Computed values

Task: estimate the r2SCAN+rVV10 result for orthorhombic potassium tetrachlorostannate(II) [Cmmm, no. 65].
Answer: effective mass of electrons 0.96 mₑ